Within DFT (r2SCAN), Th2Ta (I4/mcm) is found to have a mass density of 12.65 g/cm3, an E_hull (compound itself excluded from the hull) of 290 meV atom⁻¹, a cohesive energy per atom of 6.33 eV/atom and an electronic DOS g(EF) of 1.30 per eV per atom.